We ran r2SCAN on the bismuth niobium oxide Bi₂₄Nb₂O₄₁ in P222 and found that its ε(0) is 55. When Cu₈Fe₂O₅(PO₄)₄ in C2 is calculated with r2SCAN+U, the bulk elastic modulus is 109 GPa. We ran r2SCAN+rVV10 on the (102) face of silver zinc aluminum selenide AgZn₂AlSe₄ in I4̄ and found that its surface formation energy is 0.5 J/m^2. We ran r2SCAN on the (110) face of gadolinium zirconium oxide Gd₂ZrO₅ in Cmcm and found that its surface formation energy is 0.8 J/m^2. We ran r2SCAN on CuPS₃ in P4₂/mnm and found that its bulk elastic modulus is 32 GPa. When the titanium germanide Ti₃Ge in P6₃/mmc is calculated with PBEsol, the formation energy is -0.5 eV atom⁻¹. We ran r2SCAN on the Zr-Co-Pb compound Zr₂Co₂Pb in P4/mbm and found that its atomic volume is 18 Å3/atom. When the sodium bismuth oxide Na₅BiO₅ in C2/m is calculated with a photodiode's simulation (drift-diffusion, with HSE06's gap and AMSET on r2SCAN's bands), the bandwidth (BW) as a photodiode is 3.16 GHz, the bandwidth-efficiency product (BEP) is 3.16 GHz, the photocurrent density at saturation is 217.0 A/cm² and the QE at 193 nm is 100 %. We ran r2SCAN+D4 on the (0001) face of Y₂SCl₂ in R3̄m and found that its electron work function is 3.7 eV. We ran r2SCAN on the (011̄1) face of zirconium titanium indium nitride ZrTiInN in P3̄m1 and found that its electron work function is 3.9 eV. When B2 YIn in Pm3̄m is calculated with r2SCAN, the λ⟨ω²⟩ is 38.7 meV² and the Allen-Dynes logarithmic average frequency ωln (r2SCAN, any SOC correction included) is 9.5 meV. We ran r2SCAN on the strontium indium arsenide SrIn₂As₂ in P2/m and found that its atomic volume is 28 Å3/atom.